Calculated properties

## m-HfO2, Tc substituting for Hf, total magnetization (μB): 1 for q = -2, 0 for q = -3
DD-r²SCAN results
remark: one charge is never the lowest (negative U); a lower electronic state was found; such values missed their lab check
vertical photoionization energy (electron release from charge -3): 2.16 eV